compound & symmetry & system & functional & remark & result \\
\hline
S$_3$SeWZr & P3m1 & - & PBEsol & doubtful: it includes the strain energy of another functional's geometry & ΔH$_f$ -0.97 eV per atom \\
CrGe$_2$MoTe$_6$ & - & 2D slab, +1% in-plane uniaxial strain perpendicular to the shortest lattice vector & PBE & - & calculated bandgap 0.25 eV \\